Simulation summary

- gas-phase reaction of CuI with CH3CH2I giving the oxidative-addition product Cu(C2H5)I2: ωB97X-D3(BJ) (remark: a species has a lower, rearranged form; the path may end in a higher isomer of the product; a species is a high-lying triplet, not what would really form) reaction entropy at 298 K and 1 bar -104.7 J/(mol K), zero-point contribution to the reaction enthalpy -8.6 kJ/mol